La2Ni9Y [R-3m]
functional: r²SCAN
Ni–Ni nearest-neighbor distance: 2.41 Å
Y–Ni nearest-neighbor distance: 2.86 Å
La–Ni nearest-neighbor distance: 2.88 Å

Ag2Mg4Y [P42/mnm]
functional: r²SCAN
Mg–Ag nearest-neighbor distance: 2.74 Å
Y–Ag nearest-neighbor distance: 3.28 Å